1. α-cristobalite SiO2(101) with a single-silanol density of 4.9 × 10^14 cm⁻², etch step (*O)2SiF2 + HF(g) → (*O)SiF3 + *OH (HF breaking the Si-O back bond; once the site has reacted with 1 HF), 1.63 nm² slab cell: HSE06-D3(BJ)//r2SCAN+rVV10 (remark: not checked against measurements) adsorption energy of the reactant in the initial state, negative when bound -0.62 eV, ΔE_rxn (separated reactants → product) -0.19 eV, product energy relative to the isolated reactants, at the most favourable site found -0.39 eV